DFT results

Q: What does hybrid DFT (HSE06) give for ordered MnAl$_{0.5}$Ga$_{0.5}$ (P4/mmm) (remark: doubtful; without LO-TO splitting)?
A: The maximum zone-center phonon frequency (no LO-TO splitting) is 273 cm-1.

Q: What does Stillinger-Weber (force field) give for Cd5S2SeTe2 (Cm) (remark: without LO-TO splitting)?
A: The maximum zone-center phonon frequency (no LO-TO splitting) is 356 cm-1.

Task: estimate the Stillinger-Weber (force field) result for ordered ZnSe$_{0.125}$S$_{0.375}$Te$_{0.5}$ (C2) (remark: without LO-TO splitting).
Answer: maximum zone-center phonon frequency (no LO-TO splitting) 428 cm-1

Q: What does hybrid DFT (HSE06) give for Ag$_3$BaMg$_2$ (P4/mmm) (remark: without LO-TO splitting)?
A: The maximum zone-center phonon frequency (no LO-TO splitting) is 205 cm-1.